Simulation summary

- zinc-blende MgSe (space group F-43m): RS-DDH computed Eg 4.1 eV; vs experimental value: band gap = 4.05 eV (zinc blende, 300 K)
- Cu₂ZnSiS₂Te₂ (space group C2), under biaxial strain of -1.5% in the (001) plane: DFT (PBEsol) V/N 21 Å^3/atom
- Sc₃TaO (space group Pm3̄m): DFT (PBEsol) V/N 17 Å^3/atom
- Y2PdAg (space group P4/mmm): HSE03 lowest zone-center optical phonon frequency (negative if imaginary) 80.29 cm⁻¹
- AlInSSe2 (space group Cc): PET-OMat-S (machine-learned potential) Debye characteristic temperature from elastic data 206.6 K
- TiNbV₄ (space group F4̄3m), at the lattice parameters of TiNbCr₄: DFT (PBEsol) N(E) within ~0.2 eV of EF 1.557 states/eV per atom
- Be₄CdS₅ (space group I4̄m2): DFT-LDA hole effective mass mh* harmonically averaged over directions 0.591 m₀
- MnO (space group P6₃mc): DFT (r2SCAN) (remark: not the ground state) N(E) within ~0.2 eV of EF 0.056 states/eV per atom, spin polarisation near the Fermi level 100 %, max. atomic spin moment ms 4.254 μB; vs experimental value: MnO (Fm-3m): ordered moment = 4.79 μB (for Mn)